## amorphous Si94Al6 oxynitride with 85% N
r²SCAN+rVV10 results
remark: a learned potential made the glass
mass density: 2.942 g/cm³
Young's modulus E: 228.398 GPa
cation coordination number (mean): 4.000
average bond distance: 1.736 angstrom
ΔE$_{f}$: -1.323 eV per atom

## Si-Ca-O-N glass (cation ratio Si:Ca = 62:38, N/(N+O) = 0.18)
r²SCAN+rVV10 results
remark: a learned potential made the glass
mass density: 2.81 g/cm³

## LaTaO$_{x}$ glass (La:Ta = 50:50)
r²SCAN+rVV10 results
remark: a learned potential made the glass
mass density: 7.26 g/cm³

## Si-Al-O-N glass (cation ratio Si:Al = 72:28, N/(N+O) = 0.13)
a learned potential results
mass density: 2.475 g/cm³
number density of atoms: 74.075 atoms/nm³
mean coordination number (CN) of cations: 4.033

## zirconium tantalum lanthanum oxide glass (Ta/(Zr+Ta+La) = 0.09, La/(Zr+Ta+La) = 0.06)
r²SCAN+rVV10 results
remark: a learned potential made the glass
mass density: 5.81 g/cm³

## Fe–Ti–B glass (56 at.% Fe, 20 at.% Ti and 24 at.% B)
r2SCAN results
remark: a learned potential made the glass
mass density: 6.48 g/cm³

## Ti–Ta–Zr–Si glass (56 at.% Ti, 18 at.% Ta, 12 at.% Zr and 14 at.% Si)
r2SCAN results
remark: a learned potential made the glass
mass density: 7.011 g/cm³
average coordination number: 12.18
average bond distance: 2.925 angstrom
ΔE$_{f}$: -0.129 eV per atom

## TaP glass (atomic ratio Ta:P = 75:25)
r2SCAN results
remark: a learned potential made the glass
mass density: 14.1 g/cm³

## amorphous Sb23Ge21Te56
r²SCAN+rVV10 results
remark: a learned potential made the glass
mass density: 5.736 g/cm³
Young's modulus E: 23.714 GPa
average coordination number: 2.810
average bond distance: 2.825 angstrom
ΔE$_{f}$: 0.030 eV per atom

## aluminum yttrium oxide glass (Al$_{0.68}$Y$_{0.32}$O$_{1.5}$)
r²SCAN+rVV10 results
remark: a learned potential made the glass
mass density: 3.90 g/cm³

## ZnSnGaO$_{x}$ glass (Zn:Sn:Ga = 55:30:15)
r²SCAN+rVV10 results
remark: a learned potential made the glass
mass density: 5.930 g/cm³
Young's modulus E: 107.299 GPa
cation coordination number (mean): 4.808
average bond distance: 2.011 angstrom
ΔE$_{f}$: -1.703 eV per atom

## Hf-Si-Zr-O-N glass (cation ratio Hf:Si:Zr = 72:19:9, N/(N+O) = 0.5)
r²SCAN+rVV10 results
remark: a learned potential made the glass
mass density: 8.50 g/cm³